Calculated properties

gas-phase reaction SeH(NEtMe) → SeH + NEtMe
functional: a collision-limit estimate on PBE0-D3(BJ)
remark: not checked against measurements
log10 of the upper limit to the high-pressure-limit rate constant (s⁻¹) at 200 °C: -3.1
log10 of the upper limit to the high-pressure-limit rate constant (s⁻¹) at 300 °C: 0.6
log10 of the upper limit to the high-pressure-limit rate constant (s⁻¹) at 400 °C: 3.2

gas-phase reaction HfCl(OH)3 → HfCl(OH)2 + OH
functional: a collision-limit estimate on CCSD(T)//PBE0-D3(BJ)
remark: not checked against measurements
log10 of the upper limit to the high-pressure-limit rate constant (s⁻¹) at 200 °C: -42.9
log10 of the upper limit to the high-pressure-limit rate constant (s⁻¹) at 300 °C: -32.5
log10 of the upper limit to the high-pressure-limit rate constant (s⁻¹) at 400 °C: -25.1

gas-phase reaction Ir(Me-amd)(CO)2 → Ir(CO)2 + Me-amd, Me-amd: N,N'-dimethylacetamidinato
functional: a collision-limit estimate on PBE0-D3(BJ)
remark: not checked against measurements; spin-orbit coupling is treated only roughly
log10 of the upper limit to the high-pressure-limit rate constant (s⁻¹) at 200 °C: -26.2
log10 of the upper limit to the high-pressure-limit rate constant (s⁻¹) at 300 °C: -18.2
log10 of the upper limit to the high-pressure-limit rate constant (s⁻¹) at 400 °C: -12.6

gas-phase reaction AlCl2(OPh) → AlCl2 + OPh
functional: a collision-limit estimate on ωB97M(2)//PBE0-D3(BJ)
remark: not checked against measurements
log10 of the upper limit to the high-pressure-limit rate constant (s⁻¹) at 200 °C: -25.6
log10 of the upper limit to the high-pressure-limit rate constant (s⁻¹) at 300 °C: -17.8
log10 of the upper limit to the high-pressure-limit rate constant (s⁻¹) at 400 °C: -12.3

gas-phase reaction Cr(CO)3 → Cr(CO)2 + CO
functional: a collision-limit estimate on PBE0-D3(BJ)
remark: not checked against measurements; a ground state's spin is unsure
log10 of the upper limit to the high-pressure-limit rate constant (s⁻¹) at 200 °C: 3.1
log10 of the upper limit to the high-pressure-limit rate constant (s⁻¹) at 300 °C: 5.4
log10 of the upper limit to the high-pressure-limit rate constant (s⁻¹) at 400 °C: 7.1

gas-phase reaction SnH3(vinyl) → SnH3 + vinyl
functional: a collision-limit estimate on PBE0-D3(BJ)
remark: not checked against measurements
log10 of the upper limit to the high-pressure-limit rate constant (s⁻¹) at 200 °C: -15.4
log10 of the upper limit to the high-pressure-limit rate constant (s⁻¹) at 300 °C: -9.6
log10 of the upper limit to the high-pressure-limit rate constant (s⁻¹) at 400 °C: -5.4

gas-phase reaction Ge(triaz)2 → Ge(triaz) + triaz, triaz: 1,3-diisopropyltriazenido
functional: a collision-limit estimate on r²SCAN-D4//PBE0-D3(BJ)
remark: not checked against measurements
log10 of the upper limit to the high-pressure-limit rate constant (s⁻¹) at 200 °C: -6.0
log10 of the upper limit to the high-pressure-limit rate constant (s⁻¹) at 300 °C: -1.1
log10 of the upper limit to the high-pressure-limit rate constant (s⁻¹) at 400 °C: 2.3

gas-phase reaction Si(vinyl)4 → Si(vinyl)3 + vinyl
functional: a collision-limit estimate on CCSD(T)//PBE0-D3(BJ)
remark: not checked against measurements
log10 of the upper limit to the high-pressure-limit rate constant (s⁻¹) at 200 °C: -24.9
log10 of the upper limit to the high-pressure-limit rate constant (s⁻¹) at 300 °C: -17.1
log10 of the upper limit to the high-pressure-limit rate constant (s⁻¹) at 400 °C: -11.7

gas-phase reaction Ba(allyl)2 → Ba(allyl) + allyl
functional: a collision-limit estimate on PBE0-D3(BJ)
remark: not checked against measurements
log10 of the upper limit to the high-pressure-limit rate constant (s⁻¹) at 200 °C: -6.6
log10 of the upper limit to the high-pressure-limit rate constant (s⁻¹) at 300 °C: -2.2
log10 of the upper limit to the high-pressure-limit rate constant (s⁻¹) at 400 °C: 0.9

the gas-phase reaction BaMe2 → BaMe + Me
functional: a collision-limit estimate on ωB97M(2)//PBE0-D3(BJ)
remark: not checked against measurements
log10 of the upper limit to the high-pressure-limit rate constant (s⁻¹) at 200 °C: -4.9
log10 of the upper limit to the high-pressure-limit rate constant (s⁻¹) at 300 °C: -1.2
log10 of the upper limit to the high-pressure-limit rate constant (s⁻¹) at 400 °C: 1.4

gas-phase reaction Be(OEt)2 → Be(OEt) + OEt
functional: a collision-limit estimate on PBE0-D3(BJ)
remark: not checked against measurements
log10 of the upper limit to the high-pressure-limit rate constant (s⁻¹) at 200 °C: -33.7
log10 of the upper limit to the high-pressure-limit rate constant (s⁻¹) at 300 °C: -24.4
log10 of the upper limit to the high-pressure-limit rate constant (s⁻¹) at 400 °C: -17.8

gas-phase reaction AlMe2(OH) → AlMe(OH) + Me
functional: a collision-limit estimate on PBE0-D3(BJ)
remark: not checked against measurements
log10 of the upper limit to the high-pressure-limit rate constant (s⁻¹) at 200 °C: -18.7
log10 of the upper limit to the high-pressure-limit rate constant (s⁻¹) at 300 °C: -12.3
log10 of the upper limit to the high-pressure-limit rate constant (s⁻¹) at 400 °C: -7.9

the gas-phase reaction Y(iPr-amd)3 → Y(iPr-amd)2 + iPr-amd, iPr-amd: N,N'-diisopropylacetamidinato
functional: a collision-limit estimate on ωB97M-V//PBE0-D3(BJ)
remark: not checked against measurements; the functionals disagree widely
log10 of the upper limit to the high-pressure-limit rate constant (s⁻¹) at 200 °C: -35.2
log10 of the upper limit to the high-pressure-limit rate constant (s⁻¹) at 300 °C: -25.2
log10 of the upper limit to the high-pressure-limit rate constant (s⁻¹) at 400 °C: -18.2

gas-phase reaction Mo(SiMe3)F5 → MoF5 + SiMe3
functional: a collision-limit estimate on r²SCAN-D4//PBE0-D3(BJ)
remark: not checked against measurements
log10 of the upper limit to the high-pressure-limit rate constant (s⁻¹) at 200 °C: 3.5
log10 of the upper limit to the high-pressure-limit rate constant (s⁻¹) at 300 °C: 6.3
log10 of the upper limit to the high-pressure-limit rate constant (s⁻¹) at 400 °C: 8.3

gas-phase reaction [Pb(NH2)2]2 → 2 Pb(NH2)2
functional: a collision-limit estimate on r²SCAN-D4//PBE0-D3(BJ)
remark: not checked against measurements
log10 of the upper limit to the high-pressure-limit rate constant (s⁻¹) at 200 °C: 2.9
log10 of the upper limit to the high-pressure-limit rate constant (s⁻¹) at 300 °C: 5.8
log10 of the upper limit to the high-pressure-limit rate constant (s⁻¹) at 400 °C: 7.9

gas-phase reaction TaHCl4 → TaHCl3 + Cl
functional: a collision-limit estimate on CCSD(T)//PBE0-D3(BJ)
remark: not checked against measurements
log10 of the upper limit to the high-pressure-limit rate constant (s⁻¹) at 200 °C: -24.5
log10 of the upper limit to the high-pressure-limit rate constant (s⁻¹) at 300 °C: -17.2
log10 of the upper limit to the high-pressure-limit rate constant (s⁻¹) at 400 °C: -12.0

gas-phase reaction TeH(NMe2) → TeH + NMe2
functional: a collision-limit estimate on ωB97M(2)//PBE0-D3(BJ)
remark: not checked against measurements; spin-orbit coupling is treated only roughly
log10 of the upper limit to the high-pressure-limit rate constant (s⁻¹) at 200 °C: -1.2
log10 of the upper limit to the high-pressure-limit rate constant (s⁻¹) at 300 °C: 2.1
log10 of the upper limit to the high-pressure-limit rate constant (s⁻¹) at 400 °C: 4.4

gas-phase reaction Pd(iPrCp)2 → Pd(iPrCp) + iPrCp
functional: a collision-limit estimate on r²SCAN-D4//PBE0-D3(BJ)
remark: not checked against measurements; a ground state's spin is unsure
log10 of the upper limit to the high-pressure-limit rate constant (s⁻¹) at 200 °C: -7.8
log10 of the upper limit to the high-pressure-limit rate constant (s⁻¹) at 300 °C: -2.8
log10 of the upper limit to the high-pressure-limit rate constant (s⁻¹) at 400 °C: 0.8

gas-phase reaction TiH3 → TiH2 + H
functional: a collision-limit estimate on PBE0-D3(BJ)
remark: not checked against measurements
log10 of the upper limit to the high-pressure-limit rate constant (s⁻¹) at 200 °C: -9.8
log10 of the upper limit to the high-pressure-limit rate constant (s⁻¹) at 300 °C: -5.3
log10 of the upper limit to the high-pressure-limit rate constant (s⁻¹) at 400 °C: -2.1

gas-phase reaction Nb(NH2)5 → Nb(NH2)4 + NH2
functional: a collision-limit estimate on r²SCAN-D4//PBE0-D3(BJ)
remark: not checked against measurements
log10 of the upper limit to the high-pressure-limit rate constant (s⁻¹) at 200 °C: -11.7
log10 of the upper limit to the high-pressure-limit rate constant (s⁻¹) at 300 °C: -6.5
log10 of the upper limit to the high-pressure-limit rate constant (s⁻¹) at 400 °C: -2.8

gas-phase reaction ZnEtCl → ZnEt + Cl
functional: a collision-limit estimate on ωB97M(2)//PBE0-D3(BJ)
remark: not checked against measurements
log10 of the upper limit to the high-pressure-limit rate constant (s⁻¹) at 200 °C: -33.1
log10 of the upper limit to the high-pressure-limit rate constant (s⁻¹) at 300 °C: -24.4
log10 of the upper limit to the high-pressure-limit rate constant (s⁻¹) at 400 °C: -18.2

the gas-phase reaction [IrCl(cod)]2 → 2 IrCl(cod), cod: 1,5-cyclooctadiene
functional: a collision-limit estimate on ωB97M-V//PBE0-D3(BJ)
remark: not checked against measurements
log10 of the upper limit to the high-pressure-limit rate constant (s⁻¹) at 200 °C: -6.7
log10 of the upper limit to the high-pressure-limit rate constant (s⁻¹) at 300 °C: -1.9
log10 of the upper limit to the high-pressure-limit rate constant (s⁻¹) at 400 °C: 1.5

gas-phase reaction [InI]2 → 2 InI
functional: a collision-limit estimate on ωB97M-V//PBE0-D3(BJ)
remark: not checked against measurements
log10 of the upper limit to the high-pressure-limit rate constant (s⁻¹) at 200 °C: 7.6
log10 of the upper limit to the high-pressure-limit rate constant (s⁻¹) at 300 °C: 9.2
log10 of the upper limit to the high-pressure-limit rate constant (s⁻¹) at 400 °C: 10.3

gas-phase reaction BMe2(SMe) → BMe2 + SMe
functional: a collision-limit estimate on r²SCAN-D4//PBE0-D3(BJ)
remark: not checked against measurements
log10 of the upper limit to the high-pressure-limit rate constant (s⁻¹) at 200 °C: -27.6
log10 of the upper limit to the high-pressure-limit rate constant (s⁻¹) at 300 °C: -19.5
log10 of the upper limit to the high-pressure-limit rate constant (s⁻¹) at 400 °C: -13.8